[LDA] barium zinc antimonide (BaZnSb2) (space group #129): average DOS within approximately ±0.2 eV of the Fermi level = 0.176 states/eV per atom